When an O atom (bonded to 2 In and 1 Ga; 2.92 Å from the defect) at an O vacancy holding one H (charge +1; as H on metal; the missing O was bonded to 2 In and 2 Ga; nearest metals Ga at 1.8 Å, Ga at 2.6 Å, In at 2.7 Å, Ga at 3.5 Å and Ga at 3.5 Å) in a-In-Ga-O (cation ratio In:Ga = 2:1) is calculated with HSE06 on r2SCAN geometries (remark: such values missed their lab check; a learned potential made the glass; includes a lasting rearrangement of the glass), the ¹⁷O quadrupolar coupling constant C_Q is 5.74 MHz.